Simulation summary

* orthorhombic Mo3Mn3Ir3SiGe2 [Imm2]: MACE-MPA-0 (machine-learned potential) bulk modulus 238 GPa
* Sn4ZnPbS2Te4 [Cm]: r²SCAN bulk modulus 22 GPa
* monoclinic Hg3Zn3Se4Te2 [Cm]: Stillinger-Weber (force field) bulk modulus 58 GPa
* cubic MgTiPdIn [F-43m]: HSE06 bulk modulus 103 GPa
* Hf2PtAl3 [Cmmm]: PBEsol bulk modulus 139 GPa
* NaSr2InI2Br4 [P1]: PBEsol bulk modulus 17 GPa
* rhombohedral La2Ge2Se [R-3m]: HSE06 bulk modulus 67 GPa
* Mn8N [Fm-3m]: MACE-MPA-0 (machine-learned potential) bulk modulus 157 GPa